Sc4HfIr5 (P4/mmm) by r2SCAN -> elastic constant C11 299 GPa, elastic constant C12 95.8 GPa, elastic constant C13 145 GPa, elastic constant C33 268 GPa, elastic constant C44 85.7 GPa, elastic constant C66 79.0 GPa
UCe2Na3Se6 (C2/m, #12) by r2SCAN+rVV10 -> magnetic moment per atom 0.42 μB per atom
As2Te2O9 (Cc) by r2SCAN -> mean atomic volume 14.4 Å^3/atom
Ru2TaMg (Fm-3m, #225) by r2SCAN -> wavelength at the reflectance minimum 520 nm, dip reflectance 47 %